Calculated properties

Calculations on Ho2Te5O13 (P-1) with r2SCAN+rVV10 yield an electron mass within layers of 1.5 m_e, an electron density of states mass of 1.3 m_e, an effective density of conduction states at 300 K of 3.7e+19 per cm³, a distance to the next conduction band of 0.17 eV, a hole mass of 2.4 m_e and a hole mass within layers of 3.0 m_e.